Computed values

DFT (PBEsol) gives HfTiSi4 [Amm2, orthorhombic] an average DOS within approximately ±0.4 eV of the Fermi level of 0.271 states/eV per atom.
DFT (PBE) predicts that Hf4CN3 [Pm-3m, cubic] has an average DOS within approximately ±0.4 eV of the Fermi level of 0.263 states/eV per atom and a ΔH_mix relative to HfN (Fm-3m) and HfC (Fm-3m) of -48.03 meV atom⁻¹.
vdW-DF-cx gives TiTaAl6 [P4/mmm, tetragonal] an average DOS within approximately ±0.4 eV of the Fermi level of 0.310 states/eV per atom.
WC gives IrNi2Pt2Al5 [Cm, monoclinic] an average DOS within approximately ±0.4 eV of the Fermi level of 0.361 states/eV per atom.
PBE+D3(BJ) gives W2ZrMoTe8 [Pm, monoclinic] an average DOS within approximately ±0.4 eV of the Fermi level of 0.416 states/eV per atom and a ΔH_mix relative to WMoTe4 (Pmn21) and WZrTe4 (Pmn21) of 7.017 meV atom⁻¹.
r²SCAN+D3(BJ) predicts that SnPbSi4C3Ge3 [Cm, monoclinic] has an average DOS within approximately ±0.4 eV of the Fermi level of 0.215 states/eV per atom.
r2SCAN meta-GGA gives In substituting for Mg (site 1 of 2) in Mg4Ag5Cd [P4/mmm, tetragonal] (In doping level: 12.5%) an average DOS within approximately ±0.4 eV of the Fermi level of 0.251 states/eV per atom.
DFT (PBE) gives neutral antisite Ti on the Hf sublattice in Ti3HfCN3 [R3m, rhombohedral] (supercell size: 32 atoms) an average DOS within approximately ±0.4 eV of the Fermi level of 0.379 states/eV per atom.
r²SCAN+D3(BJ) gives Se3S5 [Cm] an average DOS within approximately ±0.4 eV of the Fermi level of 0.422 states/eV per atom.
DFT (PBE) gives Sn substituting for Hf in HfC [P6_3/mmc, hexagonal] (1 of 16 replaced) an average DOS within approximately ±0.4 eV of the Fermi level of 0.097 states/eV per atom.
GFN1-xTB (tight binding) gives neutral antisite Nb on the W sublattice in NbWSe4 [P-6m2, hexagonal] (supercell size: 24 atoms) an average DOS within approximately ±0.4 eV of the Fermi level of 0.831 states/eV per atom.
DFT (PBEsol) gives Sb substituting for Hf (site 2 of 4) in Hf6CN5 [P2/m] (8.33% Sb) an average DOS within approximately ±0.4 eV of the Fermi level of 0.267 states/eV per atom.
DFT (PBE) predicts that the neutral O interstitial in Ga2Al2N2AsP [P2, monoclinic] (supercell size: 32 atoms) (remark: doubtful) has an average DOS within approximately ±0.4 eV of the Fermi level of 0.112 states/eV per atom.
DFT (PBE) gives YPt5 [P6/mmm, hexagonal] an average DOS within approximately ±0.4 eV of the Fermi level of 0.666 states/eV per atom.
DFT (PBEsol) predicts that a neutral missing Al atom in TiAgAl2 [P4/mmm, tetragonal] (supercell size: 32 atoms) has an average DOS within approximately ±0.4 eV of the Fermi level of 0.525 states/eV per atom.
DFT (PBEsol) gives S substituting for As in SrCu2As2 [P-3m1] (8.33% S) an average DOS within approximately ±0.4 eV of the Fermi level of 0.620 states/eV per atom.